Computed values

Within r2SCAN shifted to the HSE06 gap + spin-orbit coupling, RaTl2Po2 [R-3m] is found to have a refractive index at 589 nm (across c) of 3.99 and a refractive index at 589 nm (along c) of 4.05.

orthorhombic MgHg2Se2S [Cmc2_1] was studied in r2SCAN+rVV10 shifted to the HSE06 gap, where its refractive index at 589 nm (along a) equals 2.79, its refractive index at 589 nm (along b) equals 2.82 and its refractive index at 589 nm (along c) equals 2.86.

Within r2SCAN shifted to the HSE06 gap, trigonal RbTlZnF6 [P312] is found to have a refractive index at 589 nm (across c) of 1.48 and a refractive index at 589 nm (along c) of 1.45.

Within r2SCAN shifted to the HSE06 gap + spin-orbit coupling, KRhTe2 [P-3m1] is found to have a refractive index at 589 nm (across c) of 4.39 and a refractive index at 589 nm (along c) of 2.90.

Within r2SCAN+rVV10 shifted to the HSE06 gap, monoclinic Cs5Ga3Se7 [C2/m] is found to have a refractive index at 589 nm (at 40° from c) of 2.12, a refractive index at 589 nm (along b) of 2.13 and a refractive index at 589 nm (at 22° from a) of 2.23.

Within r2SCAN+rVV10 shifted to the HSE06 gap, Rb3KAu2Bi2 [Pm] is found to have a refractive index at 589 nm (at 34° from a) of 3.17, a refractive index at 589 nm (along b) of 4.64 and a refractive index at 589 nm (at 52° from c) of 5.07.

triclinic C20H22N4O6S2 [P-1] was studied in r2SCAN+rVV10 shifted to the HSE06 gap, where its refractive index at 589 nm (at 36° from b) equals 1.53, its refractive index at 589 nm (nearly perpendicular to the ab plane) equals 1.84 and its refractive index at 589 nm (at 30° from a) equals 2.01.

Within r2SCAN shifted to the HSE06 gap, monoclinic Rb2HAsO4·2H2O [P2_1/c] is found to have a refractive index at 589 nm (along c) of 1.54, a refractive index at 589 nm (along b) of 1.55 and a refractive index at 589 nm (perpendicular to the bc plane) of 1.57.

monoclinic Ba2NdUO6 [C2/m] was studied in r2SCAN+U shifted to the HSE06 gap, where its refractive index at 589 nm (along b) equals 2.01, its refractive index at 589 nm (nearly perpendicular to the bc plane) equals 2.02 and its refractive index at 589 nm (at 4° from c) equals 2.04.

Within r2SCAN+rVV10 shifted to the HSE06 gap, monoclinic C6H16Br2GeP2 [C2/c] is found to have a refractive index at 589 nm (along b) of 1.86, a refractive index at 589 nm (at 33° from a) of 1.87 and a refractive index at 589 nm (at 53° from c) of 2.04.

rhombohedral SnAs2Te4 [R-3m] was studied in r2SCAN+rVV10 shifted to the HSE06 gap, where its refractive index at 589 nm (across c) equals 4.42 and its refractive index at 589 nm (along c) equals 4.84.

monoclinic NaGa2PaCl8 [P2/m] was studied in r2SCAN+rVV10 shifted to the HSE06 gap, where its refractive index at 589 nm (along b) equals 2.13, its refractive index at 589 nm (at 7° from a) equals 2.24 and its refractive index at 589 nm (nearly perpendicular to the ab plane) equals 2.54.